Computed values

hybrid DFT (HSE06) run on NaZrAsS in R3m, no. 160 finished: net spin moment = 0.00 μ_B/atom